Calculations on NiS3O9 [Cc] with r2SCAN+U and HSE06 yield a largest ωLO among the polar modes of 1380 cm-1.
Calculations on H10Mn3N4O2S8Sb4 [P-1] with r2SCAN+rVV10 and PBEsol+U yield a largest ωLO among the polar modes of 3516 cm-1.
With r2SCAN+U and HSE06, we obtain for ScIn2CrO6 [R3] a largest ωLO among the polar modes of 689 cm-1.
Calculations on Cl5K2La [Pnma] with r2SCAN and r2SCAN+rVV10 yield a largest ωLO among the polar modes of 260 cm-1.
Calculations on CaBiO(PO4) [P-1] with r2SCAN yield a largest ωLO among the polar modes of 1116 cm-1.
With r2SCAN, we obtain for NASICON-type LiO12P3Ti2 a largest ωLO among the polar modes of 1254 cm-1.
Calculations on LiN4ReSr2 [P21/m] with r2SCAN yield a largest ωLO among the polar modes of 980 cm-1.
With r2SCAN and HSE06, we obtain for Cu3O6V [Cmc21] a largest ωLO among the polar modes of 985 cm-1.
Calculations on breyite (CaO3Si) [P-1] with r2SCAN yield a largest ωLO among the polar modes of 1103 cm-1.
With r2SCAN and r2SCAN+rVV10, we obtain for triclinic NbS3 a largest ωLO among the polar modes of 581 cm-1.
With r2SCAN+U and HSE06, we obtain for CrNbO6Zr [P42nm] a largest ωLO among the polar modes of 797 cm-1.
Calculations on NbO12P3Ti [R3c] with r2SCAN yield a largest ωLO among the polar modes of 1266 cm-1.